First-principles data

Within DFT (PBE), Sc4Pd3PtSb4 (P-43m, no. 215) (remark: doubtful: it includes the strain energy of another functional's geometry) is found to have an E_mix (ref. ScPdSb and ScPtSb, both F-43m) of 1.025 meV/atom.